Within r2SCAN+rVV10, Pd5 adsorbed on clean wurtzite ZnO(101̄0) (most stable horizontal arrangement) (remark: the flat form isn't level) is found to have a shortest Pd-Pd distance within the cluster of 2.50 Å, a shortest distance to a surface O atom of 2.08 Å, a net Bader charge on the cluster of 0.18 e, a net Hirshfeld spin moment on the cluster of 0.0 μB and an adhesion energy against the free cluster frozen in this shape (positive if bound) of 6.83 eV.